yttrium silver sulfide YAgS2 [#19], zirconium-for-yttrium substitution, 25% Zr-doped / HSEsol (remark: doubtful) / net spin magnetisation per cell 0.333 Bohr magnetons / maximum atom-resolved spin moment 0.157 Bohr magnetons
zinc monosulfide [#156], iodine-for-sulfur substitution (site 6 of 8), 1 in every 24 substituted / HSE / calculated widest DOS gap near the Fermi level EF 2.845 eV / calculated HOMO-LUMO energy gap ΔEHL 0.000 eV; vs observed: undoped ZnS (sphalerite, F-43m): band gap = 3.6 eV